* isolated Ta adatom on Mo(110) under 3% biaxial compressive strain: r2SCAN+rVV10 nearest Mo neighbor distance at the minimum-energy binding site 2.49 angstrom, Δz from the clean surface's topmost atom, at the most stable binding site 1.94 angstrom, Bader charge at the preferred adsorption site 0.29 e, absolute value of the Hirshfeld-projected spin moment on the adatom, most stable site 0.00 Bohr magnetons